Simulation summary

Task: estimate the r²SCAN result for Cu2ZnSiS2Se2 (#42) (under biaxial strain of -3% in the (001) plane, other dimensions fixed) (remark: doubtful: two programs disagree under PBEsol).
Answer: strain-induced change in total energy 20.58 meV/atom

Q: What does r2SCAN+D3(BJ) give for the tin tungsten molybdenum sulfide SnWMoS6 (#8) (uniaxial strain ε = +1% along [010])?
A: The strain-induced change in total energy is 1.165 meV/atom and the uniaxial stress σ (positive in tension) is 1.886 GPa.

Task: estimate the rev-vdW-DF2 result for ZrSe2 (R-3m) (+0.75% biaxial strain in the (0001) plane).
Answer: strain-induced change in total energy 1.051 meV/atom and ⟨σ∥⟩ (tension positive) 0.907 GPa

Task: estimate the GGA-PBEsol result for MgGeN2 (#166) (-3% biaxial strain parallel to (10-10)).
Answer: strain-induced change in total energy 26.43 meV/atom and ⟨σ∥⟩ (tension positive) -15.68 GPa

Task: estimate the r²SCAN result for ordered Ga0.125Al0.875N (#65) (-2% biaxial strain parallel to (001)).
Answer: strain-induced change in total energy 15.81 meV/atom and ⟨σ∥⟩ (tension positive) -15.29 GPa

Task: estimate the GGA-PBEsol result for K3HCl2 (#164) (uniaxial strain ε = +1.5% along [11-20]).
Answer: strain-induced change in total energy 0.378 meV/atom and uniaxial stress σ (positive in tension) 0.289 GPa

Q: What does HSE06 give for HfZr2Co3Zn3In3 (#44) (under biaxial strain of +1.5% in the (001) plane, other dimensions fixed)?
A: The strain-induced change in total energy is 6.176 meV/atom and the ⟨σ∥⟩ (tension positive) is 3.958 GPa.

Q: What does Hartree-Fock+SOC give for Hg2SnSiAs4 (#82) (+2% biaxial strain parallel to (001))?
A: The strain-induced change in total energy is 6.460 meV/atom and the ⟨σ∥⟩ (tension positive) is 1.918 GPa.

Task: estimate the MACE-MPA-0 (machine-learned potential) result for cubic Nb3Sn (uniaxial strain ε = -1.6% along [001]).
Answer: strain-induced change in total energy 2.871 meV/atom and uniaxial stress σ (positive in tension) -3.083 GPa

Q: What does MACE-MPA-0 (machine-learned potential) give for the silver lead bromide AgPbBr3 (#6) (+1.2% biaxial strain parallel to (001))?
A: The strain-induced change in total energy is 0.802 meV/atom and the ⟨σ∥⟩ (tension positive) is 0.271 GPa.

Task: estimate the MACE-MPA-0 (machine-learned potential) result for Ru2Ga3 intermetallic (#139) (uniaxial strain ε = +0.75% along [100]).
Answer: strain-induced change in total energy 0.449 meV/atom and uniaxial stress σ (positive in tension) 1.337 GPa

Task: estimate the PET-OMat-S (machine-learned potential) result for InAl3SbAs3 (#156) (-1.5% biaxial strain parallel to (10-10)).
Answer: strain-induced change in total energy 4.326 meV/atom and ⟨σ∥⟩ (tension positive) -1.752 GPa

Task: estimate the PBEsol+D3(BJ) result for wurtzite CdSe (under biaxial strain of +1% in the (10-10) plane, other dimensions fixed).
Answer: strain-induced change in total energy 2.009 meV/atom and ⟨σ∥⟩ (tension positive) 1.191 GPa

Q: What does r2SCAN+D3(BJ) give for 4H-Ge (P63/mmc) (-2.4% uniaxial strain along [11-20], other dimensions held)?
A: The strain-induced change in total energy is 6.828 meV/atom and the uniaxial stress σ (positive in tension) is -4.097 GPa.

Q: What does r²SCAN give for GaGeP (P3m1) (+1.5% shear strain between [0001] and [11-20])?
A: The strain-induced change in total energy is 0.752 meV/atom and the shear stress σs is 0.760 GPa.

Q: What does rev-vdW-DF2 give for AlSiS (#166) (+0.75% biaxial strain parallel to (0001))?
A: The strain-induced change in total energy is 1.092 meV/atom and the ⟨σ∥⟩ (tension positive) is 1.071 GPa.

Q: What does r²SCAN give for the silver tin lead bromide Ag2SnPbBr6 (#8) (+1% biaxial strain parallel to (001))?
A: The strain-induced change in total energy is 0.404 meV/atom and the ⟨σ∥⟩ (tension positive) is 0.163 GPa.

Q: What does r²SCAN give for the barium bismuth aluminum oxide BaBi2Al2O7 (#155) (-1.5% biaxial strain parallel to (0001))?
A: The strain-induced change in total energy is 3.585 meV/atom and the ⟨σ∥⟩ (tension positive) is -2.175 GPa.

Q: What does GGA-PBEsol give for the hafnium oxide HfO2 (#31) (shear strain of +1.12% between the [100] and [010] directions)?
A: The strain-induced change in total energy is 0.397 meV/atom and the shear stress σs is 1.029 GPa.

Task: estimate the EAM (force field) result for Zr2AgAl (P4/mmm) (+1.5% uniaxial strain along [110]).
Answer: strain-induced change in total energy 0.322 meV/atom and uniaxial stress σ (positive in tension) 0.354 GPa

Q: What does r²SCAN give for zinc-blende ZnO (under biaxial strain of +1.6% in the (110) plane, other dimensions fixed)?
A: The strain-induced change in total energy is 6.393 meV/atom and the ⟨σ∥⟩ (tension positive) is 5.181 GPa.

Q: What does MACE-MPA-0 (machine-learned potential) give for cubic Laves phase NbCo2 (+3% biaxial strain parallel to (001))?
A: The strain-induced change in total energy is 18.14 meV/atom and the ⟨σ∥⟩ (tension positive) is 7.450 GPa.

Q: What does LDA give for the tin zinc sulfide SnZnS2 (#160) (+0.75% biaxial strain parallel to (0001))?
A: The strain-induced change in total energy is 0.796 meV/atom and the ⟨σ∥⟩ (tension positive) is 0.890 GPa.

Task: estimate the r²SCAN result for CdCN2 (R-3m) (+1% biaxial strain in the (0001) plane).
Answer: strain-induced change in total energy 1.104 meV/atom and ⟨σ∥⟩ (tension positive) 1.317 GPa